First-principles data

1. unsupported 8-cation-layer Hf₀.₅Zr₀.₅O₂ (110) slab cleaved from the monoclinic P21/c phase, Hf and Zr on alternating planes, each surface covered with 3 H₂O per 38 Å² cell: r2SCAN+rVV10 (remark: not checked against measurements; sensitive to the arrangement of H) mean Bader charge of the cations in cation layer 1 from the higher-vacuum-level face 2.69 e, mean Bader charge of the cations in cation layer 2 from the higher-vacuum-level face 2.67 e, mean Bader charge of the cations in cation layer 3 from the higher-vacuum-level face 2.67 e, mean Bader charge of the cations in cation layer 4 from the higher-vacuum-level face 2.67 e, mean Bader charge of the cations in cation layer 5 from the higher-vacuum-level face 2.67 e, mean Bader charge of the cations in cation layer 6 from the higher-vacuum-level face 2.66 e
2. a free-standing (010) film of 12 cation layers cut from monoclinic (P21/c) ZrO2, bare: r2SCAN+rVV10 (remark: not checked against measurements) average cation Bader charge in cation layer 1 from the surface (averaged over both surfaces) 2.62 e, average cation Bader charge in cation layer 2 from the surface (averaged over both surfaces) 2.66 e, average cation Bader charge in cation layer 3 from the surface (averaged over both surfaces) 2.67 e, average cation Bader charge in cation layer 4 from the surface (averaged over both surfaces) 2.67 e, average cation Bader charge in cation layer 5 from the surface (averaged over both surfaces) 2.67 e, average cation Bader charge in cation layer 6 from the surface (averaged over both surfaces) 2.67 e
3. a free-standing (010) film of 6 cation layers cut from antipolar orthorhombic (Pbca) HfO2, indexed on a 10.0 × 5.2 × 5.0 Å cell, at -1.5% biaxial strain, bare: r2SCAN+rVV10 (remark: not checked against measurements) average cation Bader charge in cation layer 1 from the surface (averaged over both surfaces) 2.57 e, average cation Bader charge in cation layer 2 from the surface (averaged over both surfaces) 2.65 e, average cation Bader charge in cation layer 3 from the surface (averaged over both surfaces) 2.65 e